Computed values

compound  symmetry  case  theory  remark  ³⁵Cl isotropic HFCC [MHz]  anisotropic HFCC b for ³⁵Cl (A∥ = a$_{iso}$ + 2b) [MHz]
monoclinic ZrO2  P21/c  Cl on O's site next to Sr on Zr's site, charge -2, spin 1/2, on the O site with 3 Zr at a mean 2.09 Å, about C1 symmetry, nucleus: Cl with 2 Zr at 2.45 to 2.49 Å, 2 O at 2.60 to 2.68 Å and 1 Sr at 2.74 Å, part of the defect, 2.49 Å from the atom with the most spin  PBEsol on HSE06 geometries  the isotropic part lacks core polarization; in a test radical the isotropic part was over 25% off the all-electron value  -1.56  0.45